DFT results

| Crystal | Space group | Functional | Remark | Transverse speed of sound in a polycrystal [km/s] | Elastic Debye temperature [K] |
|---|---|---|---|---|---|
| SrEuMg2Bi4 | Cmcm | MACE-MPA-0 (machine-learned potential) | - | 1.684 | 175.3 |
| Mg2Cd4SeS4Te | Cm, #8 | PET-OMAD-S (machine-learned potential) | - | 1.844 | 208.7 |
| Ca6Sb5P | P31m, #157 | PET-OMat-S (machine-learned potential) | - | 2.148 | 225.7 |
| ordered Zr1.75Ti0.25O | P3m1, #156 | SevenNet-l3i5 (machine-learned potential) | doubtful: it relaxed to a cell whose proportions differ from the given one's by over 8% | 2.532 | 342.1 |
| Ta3NbSn8 | P422 | PET-OMat-S (machine-learned potential) | - | 2.056 | 240.7 |
| Hg2Zn8S2Te5Se3 | C2 | PET-MAD-S 1.6 (machine-learned potential) | - | 2.017 | 226.2 |
| ordered BeSiAs0.5P1.5 | C2, #5 | MACE-MPA-0+D3(BJ) (machine-learned potential) | - | 4.282 | 555.8 |
| SrCaWO5 | P1 | PBEsol | - | 2.164 | 287.9 |